- CSi (P6_3mc), SSSF (3,1) on (0001), 4H polytype, Zhdanov notation read towards the Si face: PBEsol on r2SCAN geometries change in electron potential energy across the fault in the direction of the cation face -0.001 eV